θ-Al2O3 (C2/m), Hf on Al's site next to a vacancy of Al, charge 0, spin 1, on the Al site with 4 O at a mean 1.77 Å and the Al site with 4 O at a mean 1.77 Å, about Cs symmetry, nucleus: O with 2 Al at 1.79 to 1.89 Å, with the most spin, mean of 2 alike by HSE06 (remark: the ground state is unsure) -> principal component of A(¹⁷O) with the smallest absolute value 37.4 MHz, intermediate-magnitude principal value of the ¹⁷O hyperfine tensor 37.7 MHz, ¹⁷O principal hyperfine coupling constant (largest in magnitude) -154 MHz, core contribution to the ¹⁷O Fermi contact term 53.4 MHz
zinc-blende Si$_{0.5}$Ge$_{0.5}$, point defect W$_{Si}$, an ordered alloy, charge 0, spin 1, about Td symmetry, nucleus: Si with 4 Ge at 2.40 Å, 3.95 Å from the atom with the most spin, mean of 12 alike by HSE06 (remark: the isotropic part lacks core polarization) -> weakest principal silicon-29 hyperfine coupling -16.1 MHz, ²⁹Si hyperfine parameter A$_{2}$ (principal values ordered by magnitude) -16.1 MHz, largest-magnitude principal component of A(²⁹Si) -18.9 MHz